Simulation summary

formula	symmetry	case	measured	functional	remark	calculated band gap [eV]
LaYBi2	R-3m, #166	-	-	HSE06	-	0.00
WO3	Pbcm, #57	-1.5% uniaxial strain along [100]	unstrained WO3 (P21/c): band gap 2.7 eV	HISS+SOC	-	3.24
BiFeB2O6	R-3, #148	-	-	r2SCAN+rVV10	not the ground state	1.33
MgCdSi2As4	I-4, #82	+2.4% uniaxial strain along [110], other dimensions held	-	rev-vdW-DF2	-	0.90
InGa4AlSb6	P3m1	-1.5% uniaxial strain along [11-20]	-	HSE06	-	0.45
TiMo2	Cmmm, #65	-	-	WC	-	0.00
AuCN	R3m	-	-	QSGW	-	6.52
Ba2SrZnS4	Cmmm	-	-	evGW0@r2SCAN	-	2.72